PET-MAD-S 1.6 (machine-learned potential) predicts that Mo6GaSi (space group Pm-3) has a bulk modulus of 197 GPa.